DFT results

Task: estimate the PBEsol ΔSCF on r2SCAN+rVV10 geometries result for a surface Ru atom (bonded to 9 Ru, and to O of the adsorbate; 0.1 Å above the adsorbate-free surface's top heavy atom; one of 3 alike) beside the adsorbed product of the step OMe* → O* + CH3* (earlier: OMe is adsorbed alone) on uncovered (0001) face of ruthenium (coverage 0.99 per nm²) (remark: the product may have lower forms).
Answer: Ru 3d5/2 binding energy (referenced to the Fermi level, calibrated to one measured line) 279.98 eV and Ru 3d5/2 BE shift from the substrate signal -0.02 eV

Task: estimate the r2SCAN ΔSCF on r2SCAN+rVV10 geometries result for a Ru atom (in C7H11Ru; bonded to 5 C, and to 2 O of the surface) of the adsorbed product of the step O-H* + Ru(EtCp)(dmpd) → O-Ru(dmpd)* + EtCpH (dmpd = 2,4-dimethylpentadienyl) on α-cristobalite SiO2(101) surface with 4.9 single silanol groups per nm² (coverage 0.61 per nm²) (remark: its lab check passed, but had no case like this; its calibration, in a metal, may not carry over; the product may have lower forms; less sure for a transition metal in a compound).
Answer: Ru 3d5/2 binding energy (referenced to the vacuum level of the adsorbate-free surface, calibrated to one measured line) 286.54 eV

Q: What does RPBE ΔSCF on r2SCAN+rVV10 geometries give for a surface Ru atom (bonded to 6 Al and 4 Ru, and to Cl and Ga of the adsorbate; 0.2 Å above the adsorbate-free surface's top heavy atom) beside reacted GaCl3 (split into ClGa (on Ru) and 2 × Cl (on Al and Ru)) on clean RuAl(110) surface (coverage 1.00 per nm²) (remark: its lab check passed, but had no case like this; its calibration, in a metal, may not carry over; other products may be lower)?
A: The Ru 3d5/2 binding energy (referenced to the Fermi level, calibrated to one measured line) is 278.82 eV.

Task: estimate the r2SCAN ΔSCF on r2SCAN+rVV10 geometries result for a Ru atom (bonded to 7 C, and to 4 Mo of the surface) of intact adsorbed (2,4-dimethylpentadienyl)(ethylcyclopentadienyl)ruthenium on uncovered (110) face of molybdenum (coverage 0.89 per nm²) (remark: its lab check passed, but had no case like this; partly dissociated, with a bond stretched by over 18%; its calibration, in a metal, may not carry over; less sure for a transition metal in a compound).
Answer: Ru 3d5/2 binding energy (referenced to the Fermi level, calibrated to one measured line) 279.76 eV